We ran GW (G0W0@r²SCAN) on Te [P3₁21] (uniaxial strain ε = +1% along [0001]) and found that its calculated smallest direct gap is 0.969 eV. In the lab, unstrained Te (P3121) shows a band gap of 0.33 eV (298 K). When Mo1 N4 Ti1 Zr2 [P3m1] (lattice fixed to that of TiNb₂MoN₄) is calculated with HSE06, the magnetization M is 0.2 μB/atom.